DFT results

beta-CdP2 [P43212], (110) surface / r2SCAN / γ_surf: 0.66 J/m²
BaTe2O6 [Cmcm], (110)-oriented surface / r2SCAN+rVV10 / γ_surf: 0.80 J/m²
aluminum tungsten oxide Al2WO6 [P6/mcc], (11-20)-oriented surface / r2SCAN / γ_surf: 0.63 J/m²
MnGe2O6 [P4_2/mnm], (201)-oriented surface / r2SCAN / γ_surf: 1.39 J/m²
ZnAl3 intermetallic [Pm-3m], (100)-oriented surface / r2SCAN / γ_surf: 1.01 J/m²
bismuth aluminum selenide BiAl2Se4 [P4/nnc], (110)-oriented surface / r2SCAN+rVV10 / γ_surf: 0.41 J/m²
LaMg12 [I4/mmm], (112) surface / r2SCAN / γ_surf: 0.84 J/m²
K6Mg3As4S14 [I2_13], (100)-oriented surface / r2SCAN (remark: may be polar) / γ_surf: 0.36 J/m²
tantalum(II) oxide [Pm-3m], (100)-oriented surface / PBEsol / γ_surf: 1.86 J/m²
gallium tin sulfide Ga4SnS4 [Pa-3], (100)-oriented surface / r2SCAN / γ_surf: 0.65 J/m²
CuGaGeSiAs2P2 [P1], (20-3)-oriented surface / r2SCAN (remark: may be polar) / γ_surf: 0.88 J/m²
Ca2Mg2Cu3Zn12 intermetallic [R-3m], (10-14)-oriented surface / r2SCAN / γ_surf: 1.10 J/m²
La2TiNbO3N3 [R3], (01-12)-oriented surface / r2SCAN / γ_surf: 1.49 J/m²
potassium barium molybdenum oxide K2BaMo2O8 [R3m], (01-12)-oriented surface / r2SCAN+rVV10 / γ_surf: 0.64 J/m²
ordered In0.5Al0.5Te [I4/mcm], (100)-oriented surface / r2SCAN+rVV10 / γ_surf: 0.29 J/m²
TaNb6Al intermetallic [Pm-3], (221)-oriented surface / r2SCAN / γ_surf: 2.55 J/m²
silver bismuth titanium oxide AgBiTi2O6 [R3], (10-11)-oriented surface / r2SCAN+rVV10 / γ_surf: 1.07 J/m²
Ti4SiN3 [P-3m1], (10-12)-oriented surface / r2SCAN / γ_surf: 2.02 J/m²
sodium silver indium selenide NaAgIn2Se4 [P2/c], (001)-oriented surface / r2SCAN+rVV10 / γ_surf: 0.57 J/m²
titanium niobium sulfide TiNbS4 [P2/m], (001)-oriented surface / r2SCAN+rVV10 / γ_surf: 0.20 J/m²
YInSn2 intermetallic [P4/mmm], (110)-oriented surface / PBEsol / γ_surf: 0.77 J/m²
gamma-tantalum oxide nitride, (100)-oriented surface / r2SCAN / γ_surf: 1.10 J/m²
calcium scandium oxide CaSc3O5 [Cmcm], (012)-oriented surface / r2SCAN / γ_surf: 1.32 J/m²
Ag3PO4 [P-43n], (210) surface / r2SCAN (remark: may be polar) / γ_surf: 0.70 J/m²
strontium aluminum rhodium oxide Sr2AlRhO6 [Cm], (11-1)-oriented surface / r2SCAN / γ_surf: 1.15 J/m²
lithium cobalt silicide Li2CoSi3 [P6_3/mmc], (20-21)-oriented surface, non-spin-polarized / r2SCAN / γ_surf: 1.21 J/m²
Fe8Co3Pt [I4/mmm], (103) surface / r2SCAN / γ_surf: 2.75 J/m²
Zn12GaAl3Sb8Te10 [P2_12_12], (001)-oriented surface / r2SCAN+rVV10 / γ_surf: 0.49 J/m²
lithium chromite [Pnma], (101)-oriented surface / r2SCAN+rVV10 / γ_surf: 1.40 J/m²
yttrium bismuth oxide Y2BiO2 [Cmce], (311)-oriented surface / r2SCAN+rVV10 / γ_surf: 1.09 J/m²
zinc beryllium sulfide ZnBeS2 [I-42d], (110)-oriented surface / r2SCAN / γ_surf: 0.61 J/m²
Hf2CoRhSb2 [I-42d], (111) surface, no spin / r2SCAN (remark: may be polar) / γ_surf: 1.98 J/m²